β-cristobalite SiO2 (I-42d), -1% uniaxial strain along [110] by sX-LDA => calculated energy gap 7.4 eV [measured: unstrained SiO2 (amorphous, fused silica): band gap = 9.0 eV (298 K)]
Ru2PdPtO8 (Immm) by PBEsol => average volume per atom 11 Å³/atom
In2S2Te (R3m) by rVV10 => heat of formation -0.5 eV atom⁻¹
BaCaCdTe3 (Cmcm, orthorhombic) by r²SCAN => theoretical density 5.298 g/cm³, mean distance to the closest neighbouring atom 3.009 Å, lattice parameter along the a axis 4.626 Å, length of lattice vector b 15.34 Å, unit cell dimension c 11.88 Å, mean distance between the Te site and its first-shell neighbors 3.111 Å